DFT results

LC-ωPBE-D3(BJ)/SMD//B3LYP-D4 gives the cleavage of the Si–O bond by aqueous F⁻ in the SiF3-OSi(OH)3 cluster model of SiO2 (3 additional explicit water molecules, 1 M etchant, associative mechanism) (remark: this method missed its lab check) a Gibbs energy of the fourth transition state relative to the separated reactants (Si-O breaks, 25 °C) of -1.5 kJ/mol and a Gibbs energy of the product complex relative to the separated reactants (25 °C) of -21.1 kJ/mol. r2SCAN-D4/SMD//B3LYP-D4 predicts that aqueous-phase silicon–nitrogen bond hydrolysis assisted by H3PO4 in silicon nitride modeled as the Si(OH)2F-NHSiH3 cluster (3 additional explicit water molecules, 1 M etchant, associative mechanism) (remark: this method missed its lab check) has a Gibbs energy of the fourth transition state relative to the separated reactants (Si-N breaks, 25 °C) of 11.6 kJ/mol and a Gibbs energy of the product complex relative to the separated reactants (25 °C) of -31.4 kJ/mol. LC-ωPBE-D3(BJ)/SMD//B3LYP-D4 gives the cleavage of the Si–N bond of the silicon nitride cluster model SiF3-NH2 by HF in aqueous solution (3 additional explicit water molecules, 1 M etchant, associative mechanism) (remark: this method missed its lab check) a Gibbs energy of the fourth transition state relative to the separated reactants (Si-N breaks and 3 H transfers, 25 °C) of -1.5 kJ/mol and a Gibbs energy of the product complex relative to the separated reactants (25 °C) of -93.2 kJ/mol. PBE0-D3(BJ)/SMD//B3LYP-D4 gives the rupture of the Si–N linkage of Si(NH2)2F–NHSiH3 (a molecular model of silicon nitride) by HF and H3O⁺ acting together in water (with 3 extra water molecules treated explicitly, 1 mol L⁻¹ preassembled etchant, via an associative pathway) (remark: this method missed its lab check) a Gibbs energy of the fourth transition state relative to the separated reactants (2 H transfers, 25 °C) of -89.0 kJ/mol, a Gibbs energy of the fourth intermediate relative to the separated reactants (adduct, 25 °C) of -137.3 kJ/mol, a Gibbs energy of the fifth transition state relative to the separated reactants (Si-N breaks, 25 °C) of -107.3 kJ/mol and a Gibbs energy of the product complex relative to the separated reactants (25 °C) of -149.6 kJ/mol. r2SCAN-D4/SMD//B3LYP-D4 gives acid hydrolysis of the Ge–O bond in the GeO2 cluster model Ge(OH)F2-OGe(OH)3 by aqueous H3O⁺ (3 additional explicit water molecules, 1 M etchant, associative mechanism) (remark: this method missed its lab check; probably too high, as the hydronium must stay beside the bond) a Gibbs energy of the fourth transition state relative to the separated reactants (Ge-O breaks and H transfer, 25 °C) of 37.3 kJ/mol and a Gibbs energy of the product complex relative to the separated reactants (25 °C) of 20.5 kJ/mol. PBE0-D3(BJ)/SMD//B3LYP-D4 predicts that the Si–O bond-breaking reaction of the SiO2 model cluster SiF3-OSi(OH)3 with HO2⁻ (O–O bond retained) in water (3 additional explicit water molecules, 1 M etchant, associative mechanism) (remark: this method missed its lab check) has a Gibbs energy of the fourth transition state relative to the separated reactants (2 H transfers, 25 °C) of -16.4 kJ/mol, a Gibbs energy of the fourth intermediate relative to the separated reactants (adduct, 25 °C) of -16.9 kJ/mol, a Gibbs energy of the fifth intermediate relative to the separated reactants (adduct, 25 °C) of -24.5 kJ/mol, a Gibbs energy of the sixth transition state relative to the separated reactants (Si-O breaks, 25 °C) of -17.3 kJ/mol and a Gibbs energy of the product complex relative to the separated reactants (25 °C) of -52.9 kJ/mol. ωB97M-V/C-PCM//B3LYP-D4 predicts that the aqueous oxidation of the Si-P bond of SiH2(OH)-PH2 (a cluster model of phosphorus-doped silicon) by peracetic acid (3 more waters included explicitly, 1 mol dm⁻³ etchant, oxidation proceeds stepwise) (remark: this method missed its lab check) has a Gibbs energy of the fourth transition state relative to the separated reactants (Si-O forms, 25 °C) of -281.3 kJ/mol, a Gibbs energy of the fourth intermediate relative to the separated reactants (adduct after the oxidant has split, 25 °C) of -293.7 kJ/mol and a Gibbs energy of the product complex relative to the separated reactants (25 °C) of -399.3 kJ/mol. LC-ωPBE-D3(BJ)/SMD//B3LYP-D4 predicts that the aqueous cleavage of the Si-N bond of Si(NH2)2F-NHSiH3 (a cluster model of silicon nitride) by H3PO4 (1 further explicit water, etchant at 1 mol/L, associative path) (remark: this method missed its lab check; in ωB97M-V/SMD it lies below a neighboring minimum, so is no barrier from that side) has a Gibbs energy of the fourth transition state relative to the separated reactants (H transfer, 25 °C) of -85.1 kJ/mol and a Gibbs energy of the fifth transition state relative to the separated reactants (H transfer, 25 °C) of -89.4 kJ/mol. r2SCAN-D4/SMD//B3LYP-D4 predicts that the scission by HF(aq) with CH3COOH(aq) of the Si–N bond in the Si(NH2)2(OH)-NHSiH3 cluster model of SiN_x (with 3 extra water molecules treated explicitly, 1 mol L⁻¹ preassembled etchant, via an associative pathway) (remark: this method missed its lab check) has a Gibbs energy of the fourth transition state relative to the separated reactants (2 H transfers, 25 °C) of -24.6 kJ/mol, a Gibbs energy of the fourth intermediate relative to the separated reactants (adduct, 25 °C) of -88.3 kJ/mol, a Gibbs energy of the fifth transition state relative to the separated reactants (Si-N breaks, 25 °C) of -65.1 kJ/mol and a Gibbs energy of the product complex relative to the separated reactants (25 °C) of -104.2 kJ/mol. PBE0-D3(BJ)/SMD//B3LYP-D4 predicts that aqueous-phase silicon–nitrogen bond hydrolysis assisted by H3PO4 in silicon nitride modeled as the Si(NH2)3-N(SiH3)2 cluster (3 additional explicit water molecules, 1 M etchant, associative mechanism) (remark: this method missed its lab check) has a Gibbs energy of the fourth transition state relative to the separated reactants (Si-O forms and H transfer, 25 °C) of -11.7 kJ/mol, a Gibbs energy of the fourth intermediate relative to the separated reactants (adduct, 25 °C) of -81.0 kJ/mol, a Gibbs energy of the fifth transition state relative to the separated reactants (H transfer, 25 °C) of -48.6 kJ/mol, a Gibbs energy of the fifth intermediate relative to the separated reactants (adduct, 25 °C) of -51.2 kJ/mol, a Gibbs energy of the sixth transition state relative to the separated reactants (Si-N breaks, 25 °C) of -19.4 kJ/mol and a Gibbs energy of the product complex relative to the separated reactants (25 °C) of -92.0 kJ/mol. LC-ωPBE-D3(BJ)/SMD//B3LYP-D4 gives Si-O acid hydrolysis of Si(OSiH3)2(NH2)-OSiH3 (SiON cluster model) by H3O⁺(aq) (3 additional explicit water molecules, 1 M etchant, associative mechanism) (remark: this method missed its lab check) a Gibbs energy of the fourth transition state relative to the separated reactants (Si-O breaks, 25 °C) of 29.5 kJ/mol and a Gibbs energy of the product complex relative to the separated reactants (25 °C) of 12.8 kJ/mol. ωB97M-V/C-PCM//B3LYP-D4 gives the cleavage of the Si–O bond by aqueous HF2⁻ in the Si(OH)F2-OSiH3 cluster model of SiO2 (3 additional explicit water molecules, 1 M etchant, associative mechanism) (remark: this method missed its lab check) a Gibbs energy of the fourth transition state relative to the separated reactants (Si-O breaks, 25 °C) of 4.4 kJ/mol and a Gibbs energy of the product complex relative to the separated reactants (25 °C) of -17.4 kJ/mol. ωB97M-V/C-PCM//B3LYP-D4 gives the Si-H cleavage reaction between F⁻(aq) and the Si(GeH3)F2-H cluster model of SiGe (3 additional explicit water molecules, 1 M etchant, associative mechanism) (remark: this method missed its lab check) a Gibbs energy of the fourth transition state relative to the separated reactants (Si-H breaks and 3 H transfers, 25 °C) of 61.0 kJ/mol and a Gibbs energy of the product complex relative to the separated reactants (25 °C) of -116.7 kJ/mol. DLPNO-CCSD(T)/CBS//B3LYP-D4 plus ωB97M-V/SMD solvation gives the aqueous cleavage of the Si-N bond of Si(NH2)3-NHSiH3 (a cluster model of silicon nitride) by water (3 further explicit waters, in pure water, associative path) (remark: this method missed its lab check) a Gibbs energy of the fourth transition state relative to the separated reactants (Si-N breaks, 25 °C) of 29.6 kJ/mol and a Gibbs energy of the product complex relative to the separated reactants (25 °C) of -36.4 kJ/mol. LC-ωPBE-D3(BJ)/SMD//B3LYP-D4 predicts that the cleavage of the Si–O bond by HF in water for the SiF3-OSiH3 cluster model of SiO2 (3 additional explicit water molecules, 1 M etchant, associative mechanism) (remark: this method missed its lab check) has a Gibbs energy of the fourth transition state relative to the separated reactants (Si-O breaks and H transfer, 25 °C) of 27.6 kJ/mol and a Gibbs energy of the product complex relative to the separated reactants (25 °C) of -0.2 kJ/mol. LC-ωPBE-D3(BJ)/SMD//B3LYP-D4 gives the rupture of the Si–N linkage of Si(NH2)3–NH2 (a molecular model of silicon nitride) by H3PO4 and H3O⁺ acting together in water (with 3 extra water molecules treated explicitly, 1 mol L⁻¹ preassembled etchant, via an associative pathway) (remark: this method missed its lab check; in ωB97M-V/SMD it lies below a neighboring minimum, so is no barrier from that side) a Gibbs energy of the fourth transition state relative to the separated reactants (2 H transfers, 25 °C) of -157.4 kJ/mol. ωB97M-V/SMD//B3LYP-D4 gives aqueous-phase silicon–nitrogen bond hydrolysis assisted by NH3 in silicon nitride modeled as the Si(NHSiH3)2(OH)-NHSiH3 cluster (3 additional explicit water molecules, 1 M etchant, associative mechanism) (remark: this method missed its lab check; in ωB97M-V/SMD it lies below a neighboring minimum, so is no barrier from that side) a Gibbs energy of the fourth transition state relative to the separated reactants (Si-N breaks, 25 °C) of 36.0 kJ/mol. ωB97M-V/SMD//B3LYP-D4 gives the oxidation of the Ge–H bond in GeF3-H by HO2⁻ in water (3 more waters included explicitly, 1 mol dm⁻³ etchant, oxidation proceeds stepwise) (remark: this method missed its lab check) a Gibbs energy of the fourth transition state relative to the separated reactants (2 H transfers, 25 °C) of -12.8 kJ/mol, a Gibbs energy of the fourth intermediate relative to the separated reactants (adduct, 25 °C) of -15.7 kJ/mol and a Gibbs energy of the product complex relative to the separated reactants (25 °C) of -459.3 kJ/mol. PBE0-D3(BJ)/SMD//B3LYP-D4 predicts that the cleavage of the Ge–Sn bond by HF in water for the GeF3-SnH3 cluster model of GeSn (3 additional explicit water molecules, 1 M etchant, associative mechanism) (remark: this method missed its lab check; in ωB97M-V/SMD it lies below a neighboring minimum, so is no barrier from that side) has a Gibbs energy of the fourth transition state relative to the separated reactants (H transfer, 25 °C) of 165.8 kJ/mol and a Gibbs energy of the fifth transition state relative to the separated reactants (H transfer, 25 °C) of 160.5 kJ/mol. PBE0-D3(BJ)/SMD//B3LYP-D4 predicts that the cleavage of the Si–N bond of the silicon nitride cluster model Si(NH2)3-NHSi(NH2)3 by HF in aqueous solution (3 additional explicit water molecules, 1 M etchant, associative mechanism) (remark: this method missed its lab check) has a Gibbs energy of the fourth transition state relative to the separated reactants (Si-N breaks, 25 °C) of -23.0 kJ/mol and a Gibbs energy of the product complex relative to the separated reactants (25 °C) of -76.9 kJ/mol. ωB97M-V/SMD//B3LYP-D4 gives Si-Si bond cleavage in SiH2(OH)-Si(OH)3 (a cluster model of silicon) by HF2⁻ in aqueous solution (3 additional explicit water molecules, 1 M etchant, associative mechanism) (remark: this method missed its lab check; in ωB97M-V/SMD it lies below a neighboring minimum, so is no barrier from that side) a Gibbs energy of the fourth transition state relative to the separated reactants (H transfer, 25 °C) of 49.3 kJ/mol. ωB97M-V/SMD//B3LYP-D4 gives the aqueous cleavage of the Si-C bond of SiF3-CH3 (a cluster model of a low-k organosilicate) by acid hydrolysis with H3O⁺ (3 further explicit waters, etchant at 1 mol/L, associative path) (remark: this method missed its lab check; probably too high, as the hydronium must stay beside the bond) a Gibbs energy of the fourth transition state relative to the separated reactants (Si-O forms, Si-C breaks and 3 H transfers, 25 °C) of 185.1 kJ/mol and a Gibbs energy of the product complex relative to the separated reactants (25 °C) of -27.8 kJ/mol. PBE0-D3(BJ)/SMD//B3LYP-D4 predicts that the cleavage of the Nb–O bond by aqueous HF2⁻ in the NbO(OH)2-ONbO(OH)2 cluster model of Nb2O5 (3 additional explicit water molecules, 1 M etchant, pathway in which the metal first binds the incoming group) (remark: this method missed its lab check; includes the metal's uptake of water; the metal may hold too few waters; forms with a further bridge, which can be much lower, were left out) has a Gibbs energy of the fourth transition state relative to the separated reactants (Nb-O breaks, 25 °C) of -30.0 kJ/mol and a Gibbs energy of the product complex relative to the separated reactants (25 °C) of -34.9 kJ/mol. ωB97M-V/C-PCM//B3LYP-D4 predicts that the aqueous cleavage of the Si-F bond of Si(OSiH3)3-F (a cluster model of fluorinated SiO2) by water (+3 explicit H2O, pure H2O, associative) (remark: this method missed its lab check) has a Gibbs energy of the fourth transition state relative to the separated reactants (Si-F breaks and 2 H transfers, 25 °C) of 85.1 kJ/mol and a Gibbs energy of the product complex relative to the separated reactants (25 °C) of 40.0 kJ/mol.